[PBEsol] Br2Cl3Cs3IRb3 (Cmm2, No. 35) (remark: doubtful): harmonic average of the effective mass of holes over crystal directions = 1.379 m₀
[PBE+D3] gamma-gallium selenide, two-dimensional (2D) nanosheet, N = 3 layers: harmonic average of the effective mass of holes over crystal directions = 2.948 m₀
[LDA] ordered CdHf0.5Zr0.5O3 (R3, No. 146): harmonic average of the effective mass of holes over crystal directions = 2.133 m₀, mixing enthalpy with respect to R3c CdZrO3 and R3c CdHfO3 = 0.647 meV atom⁻¹
[PBE] HfO6PbSrZr (I-4, No. 82) (remark: doubtful): harmonic average of the effective mass of holes over crystal directions = 1.460 m₀
[PBE] AgCuCl2 (P3m1): harmonic average of the effective mass of holes over crystal directions = 0.837 m₀, isotropic shear modulus μ (Hill approximation) = 5.93 GPa, Young's modulus E in the Hill approximation = 16.87 GPa, elastic modulus C11 = 40.09 GPa, elastic modulus C12 = 28.74 GPa
[PBE+D3(BJ)] AlGa2Li3O5S (P1, No. 1): harmonic average of the effective mass of holes over crystal directions = 1.074 m₀
[PBEsol] ordered CaHf0.5Zr0.5S3 (Pmc21, No. 26): harmonic average of the effective mass of holes over crystal directions = 0.643 m₀, mixing enthalpy with respect to Pnma CaZrS3 and Pnma CaHfS3 = 0.110 meV atom⁻¹
[PBE] ordered In0.5Ga0.5Se (R3m, No. 160): harmonic average of the effective mass of holes over crystal directions = 0.125 m₀
[PBEsol] Ge2SeSnTe2 (P3m1, No. 156): harmonic average of the effective mass of holes over crystal directions = 0.234 m₀
[LDA] TiSn4S10 (C2/m) (remark: doubtful: the gap is so narrow that the bands may be inverted): harmonic average of the effective mass of holes over crystal directions = 0.425 m₀
[PBE+D3(BJ)] ordered In0.5Al0.25Ga0.25S0.375Se0.625 (Pm, No. 6): harmonic average of the effective mass of holes over crystal directions = 0.274 m₀, mixing enthalpy with respect to Pm In4Ga4S3Se5 and Pm In4Al4S3Se5 = -12.76 meV atom⁻¹
[PBEsol] AsCl5FKRb2 (I4mm, No. 107) (remark: doubtful): harmonic average of the effective mass of holes over crystal directions = 3.437 m₀
[r2SCAN] LaO7TaY2 (Cmcm, No. 63): harmonic average of the effective mass of holes over crystal directions = 1.954 m₀
[mBJ] Cd10SeSTe8 (Pm): harmonic average of the effective mass of holes over crystal directions = 0.345 m₀
[rSCAN] Hf2S6Ti (C2/m, No. 12), two-dimensional (2D) nanosheet, N = 2 layers: harmonic average of the effective mass of holes over crystal directions = 0.241 m₀
[r²SCAN+SOC] vacancy-ordered double perovskite Cs2PtCl6 (Fm-3m): harmonic average of the effective mass of holes over crystal directions = 4.682 m₀
[PBEsol] ordered Al0.75Ga0.25Sb0.75As0.25 (R3m, No. 160) (remark: doubtful: the gap is so narrow that the bands may be inverted): harmonic average of the effective mass of holes over crystal directions = 0.134 m₀
[r2SCAN] AsFe4S4Sb3 (P1, No. 1) (remark: doubtful): harmonic average of the effective mass of holes over crystal directions = 1.185 m₀
[PBE] CsInI2 (P-3m1): harmonic average of the effective mass of holes over crystal directions = 1.276 m₀, isotropic shear modulus μ (Hill approximation) = 4.36 GPa, Young's modulus E in the Hill approximation = 11.53 GPa, elastic modulus C11 = 14.34 GPa, elastic modulus C12 = 8.78 GPa
[GLLB-SC] ordered Sn0.5Ge0.5Se (P21/m, No. 11), two-dimensional (2D) nanosheet, 1-layer-thick film: harmonic average of the effective mass of holes over crystal directions = 0.308 m₀
[PBE+D3(BJ)] BiPTa2O4S4 (Cm), sheet, 2 layers: harmonic average of the effective mass of holes over crystal directions = 3.137 m₀
[optB88-vdW] ordered MgGe0.5Sn0.5N2 (Pc, No. 7): harmonic average of the effective mass of holes over crystal directions = 0.489 m₀
[mBJ] ordered NaTa0.5Nb0.5O3 (R3m, No. 160) (remark: doubtful): harmonic average of the effective mass of holes over crystal directions = 1.880 m₀
[r2SCAN] ScInAl2O6 (Cm) (remark: doubtful): harmonic average of the effective mass of holes over crystal directions = 3.572 m₀
[PBEsol+U] FeSTe (Pmn21, No. 31): harmonic average of the effective mass of holes over crystal directions = 0.409 m₀
[LDA] ordered BeBr0.5Cl1.5 (Cm, No. 8): harmonic average of the effective mass of holes over crystal directions = 3.426 m₀
[GLLB-SC] ordered Sn0.0625Ge0.0625Si0.875 (Cm, No. 8): harmonic average of the effective mass of holes over crystal directions = 0.237 m₀
[r2SCAN] AgCo2NaO4 (P-1, No. 2) (remark: doubtful): harmonic average of the effective mass of holes over crystal directions = 3.873 m₀
[r2SCAN] NbO8VZr2 (I-4, No. 82) (remark: doubtful): harmonic average of the effective mass of holes over crystal directions = 4.052 m₀
[rev-vdW-DF2] HfS5SeSn2 (Cm, No. 8), two-dimensional (2D) nanosheet, 1-layer-thick film: harmonic average of the effective mass of holes over crystal directions = 0.369 m₀
[rSCAN] ordered Sc0.5In0.5N (P4/mmm, No. 123) (remark: doubtful): harmonic average of the effective mass of holes over crystal directions = 0.526 m₀
[PBE+D3(BJ)] Hf2S4Te2Zr (C2/m, No. 12), two-dimensional (2D) nanosheet, 1-layer-thick film: harmonic average of the effective mass of holes over crystal directions = 0.221 m₀